First-principles data

| Compound | Symmetry | System | Functional | Result |
|---|---|---|---|---|
| Zn4Ge5As6Po | F-43m | start: HSE06 | G0W0@HSE06 with spin-orbit coupling | energy margin of the class assignment at the G0W0 level 0.85 eV; E_inv (G0W0, negative for inverted bands) -0.85 eV; lasting inversion energy from one-shot GW -0.85 eV |
| Hf3Sn | Pm-3m | start: HSE06 | G0W0@HSE06 with spin-orbit coupling | energy margin of the class assignment at the G0W0 level 0.31 eV |
| PbSn3Te4 | Pm-3m | start: HSE06 | G0W0@HSE06 with spin-orbit coupling | energy margin of the class assignment at the G0W0 level 0.27 eV |
| NaIn4As3 | P-3m1 | start: HSE06 | G0W0@HSE06 with spin-orbit coupling | energy margin of the class assignment at the G0W0 level 0.22 eV; E_inv (G0W0, negative for inverted bands) -0.22 eV; lasting inversion energy from one-shot GW -0.22 eV |
| TaIrSi | Pnma | start: HSE06 | G0W0@HSE06 with spin-orbit coupling | energy margin of the class assignment at the G0W0 level 0.41 eV; E_inv (G0W0, negative for inverted bands) -0.41 eV; lasting inversion energy from one-shot GW 0.00 eV |
| BiAs | C2/m | start: HSE06 | G0W0@HSE06 with spin-orbit coupling | energy margin of the class assignment at the G0W0 level 0.68 eV; E_inv (G0W0, negative for inverted bands) -0.80 eV; lasting inversion energy from one-shot GW -0.68 eV |
| CaAuAs | P6_3/mmc | start: HSE06 | G0W0@HSE06 with spin-orbit coupling | energy margin of the class assignment at the G0W0 level 0.89 eV |
| Hg4InAsSe4 | R3m | start: HSE06 | G0W0@HSE06 with spin-orbit coupling | energy margin of the class assignment at the G0W0 level 0.04 eV; E_inv (G0W0, negative for inverted bands) -0.27 eV; lasting inversion energy from one-shot GW -0.04 eV |
| Ge2As2Te5 | P-3m1 | start: HSE06 | G0W0@HSE06 with spin-orbit coupling | energy margin of the class assignment at the G0W0 level 0.23 eV; E_inv (G0W0, negative for inverted bands) 0.23 eV |
| PbHgO3 | R-3c | start: HSE06 | G0W0@HSE06 with spin-orbit coupling | energy margin of the class assignment at the G0W0 level 0.19 eV; E_inv (G0W0, negative for inverted bands) 0.19 eV; lasting inversion energy from one-shot GW 0.19 eV |
| Na2MgPb | Cmcm | start: HSE06 | G0W0@HSE06 with spin-orbit coupling | energy margin of the class assignment at the G0W0 level 0.05 eV; E_inv (G0W0, negative for inverted bands) -0.09 eV; lasting inversion energy from one-shot GW -0.05 eV |
| NaCaAuHgAs2 | P21/m | start: HSE06 | G0W0@HSE06 with spin-orbit coupling | energy margin of the class assignment at the G0W0 level 0.26 eV |
| BaIn2BiSb | R-3m | start: HSE06 | G0W0@HSE06 with spin-orbit coupling | energy margin of the class assignment at the G0W0 level 0.67 eV; E_inv (G0W0, negative for inverted bands) -0.90 eV; lasting inversion energy from one-shot GW -0.67 eV |
| Sn4TeS3 | Pm-3m | start: HSE06 | G0W0@HSE06 with spin-orbit coupling | energy margin of the class assignment at the G0W0 level 0.42 eV |
| InGaSbAs | P3m1 | start: HSE06 | G0W0@HSE06 with spin-orbit coupling | energy margin of the class assignment at the G0W0 level 0.08 eV |